Calculated properties

1. clean (001)-oriented C54 TiSi2 surface, C atom (in C2H6N; bonded to 3 H and N; one of 2 alike) of reacted ZrCp(NMe2)3 (split into C9H17N2Zr (on Si and Ti) and C2H6N (on Ti)), adsorbed at a surface density of 0.64 × 10¹⁴ per cm²: RPBE ΔSCF on r²SCAN+rVV10 geometries (remark: its lab check passed, but had no case like this; the thin slab distorts; the surface is metastable, as it has a lower form; other products may be lower) binding energy of the C 1s photoemission line (zero at the Fermi level, calibrated using one measured line) 285.35 eV
2. the aqueous cleavage of the Si-Si bond of Si(OH)F-Si on an edge of a ten-atom cage cut from silicon and capped with H, as on a (100) face (a cluster model of silicon) by water (helped by H3PO4), 3 further explicit waters, etchant at 1 mol/L, associative path: ωB97M-V/C-PCM//B3LYP-D4 (remark: this method missed its lab check; the change with temperature is unreliable) log10 of the Eyring rate constant per bond (s⁻¹) at 80 °C and 1 M etchant -4.1, log10 of the Eyring rate constant per bond (s⁻¹) at 160 °C and 1 M etchant -3.2
3. Pbcn Hf0.5Zr0.5O2 (100) slab in vacuum (5 cation layers), indexing cell: 4.9 × 5.7 × 5.2 Å, cation order: alternating Hf/Zr planes, adsorbates: none: LDA on r²SCAN+rVV10 geometries (remark: not checked against measurements; it may have no barrier to the lower form; only metastable) surface energy (mean of both faces) 2.06 J/m2, energy with respect to the bulk monoclinic (P21/c) phase 956.4 meV per cation, magnitude of the vacuum-level offset between the two faces 0.00 eV
4. CdS (P6_3mc), wurtzite-type, stretched along [2-1-10] with transverse and shear stresses relaxed to zero: r²SCAN true tensile stress σ at ε = 15% 5.60 GPa, true tensile stress σ at ε = 15.6% 5.67 GPa, true tensile stress σ at ε = 16.2% 5.80 GPa, true tensile stress σ at ε = 17.5% 5.98 GPa, true tensile stress σ at ε = 19.1% 6.08 GPa, true tensile stress σ at ε = 19.5% 6.06 GPa
5. Sb/Al(100), single adatom at a close-packed step: r²SCAN+rVV10 (remark: this method missed its lab check on barriers) hop barrier on the terrace at the top of the step 0.730 eV, hopping activation energy along the base of the step 0.424 eV, hopping barrier for interlayer transport down the step, measured from the upper-edge site 0.938 eV, ESB for a descending hop (descent transition state relative to terrace transition state) 0.216 eV, descent saddle-point energy for the exchange mechanism, relative to the upper-edge adsorption site 1.156 eV, EES (exchange), descent saddle relative to terrace saddle 0.434 eV
6. TaN (P-62m), cleavage along the (0001) plane, ε modification, separation through one atomic layer whose atoms go partly to each side, leaving N outermost on one surface and both Ta and N on the other: r²SCAN (remark: r2SCAN probably overstates the clean faces' magnetism; this cut was chosen for its relaxed work, and a flat one may break fewer bonds) maximum atomic moment m_max at a rigid cleavage opening of 1.4 Å 0.15 Bohr magnetons, maximum atomic moment m_max at a rigid cleavage opening of 1.9 Å 0.16 Bohr magnetons, maximum atomic moment m_max at a rigid cleavage opening of 2.6 Å 0.20 Bohr magnetons, maximum atomic moment m_max at a rigid cleavage opening of 3.6 Å 0.22 Bohr magnetons, max. atomic magnetic moment (rigid cleavage, fully separated) 0.24 Bohr magnetons
7. orthorhombic Sb2Se3, selenium-site arsenic, at the 4c position, 5 × Sb at ⟨d⟩ = 3.00 Å, under the growth limit most favourable to the dopant (Δμ_As = 0 eV, Δμ_Se = -0.44 eV, zero = pure element): r²SCAN+rVV10 with HSE06 band edges (remark: an unsure finite-size correction; not checked against measurements) ΔEf(q = +5) with the Fermi energy at the VBM -1.23 eV
8. α-cristobalite SiO2(101) with 4.9 single silanols per nm², band of the antisymmetric C-H stretch of CH3 bonded to Si (6 modes per cell) at the reacting site before the step O-SiMe3* + AlMe3 → O-AlMe2* + SiMe4 (earlier: SiMe3(NMe2) binds at O-H and loses NMe2 as HNMe2), 1.6 nm² cell: rev-vdW-DF2 (remark: such values missed their lab check in r2SCAN+rVV10) intensity-weighted band center in the harmonic approximation 3010 1/cm
9. layered hexagonal (held flat) Al0.67Sc0.33N with As on 8.33% of the anion sites, cell and ions relaxed to zero stress, single Al32Sc16N44As4 SQS cell: HSE06 on r²SCAN+rVV10 geometries (remark: this method missed its lab check) theoretical Eg (counting any defect levels) 1.82 eV
10. gaseous SiH3(CH2tBu), name: (neopentyl)silane: binary-encounter-Bethe (BEB) theory on G0W0 levels//ωB97X-D3(BJ) (remark: not checked against measurements) total electron impact ionisation cross-section at 100 eV 18.3 Å², total electron impact ionisation cross-section at 200 eV 14.2 Å², total electron impact ionisation cross-section at 500 eV 8.14 Å², total electron impact ionisation cross-section at 1000 eV 4.89 Å²
11. amorphous In-Ga-Zn oxide (In:Ga:Zn = 2:1:2), O atom (bonded to 3 In and 1 Zn at 2.01 to 2.24 Å), defect-free, quenched sample 6: LAK on r²SCAN geometries (remark: such values missed their lab check; a learned potential made the glass; the sign means little, as η is near 1) ¹⁷O NMR quadrupolar coupling parameter C_Q -2.19 MHz
12. amorphous HfO2 bearing 6.7 OH groups per square nanometer, intact adsorbed Ti(OMe)4, adsorbed at a surface density of 0.84 × 10¹⁴ per cm²: r²SCAN on r²SCAN+rVV10 geometries (remark: one small patch, and a learned potential made the glass; a bond of the surface opens) E_vac(with adsorbate) − E_vac(without adsorbate) -0.31 eV